- Cs2Li4BrCl5 (I-42m): hybrid DFT (HSE06) formation energy -1.94 eV/atom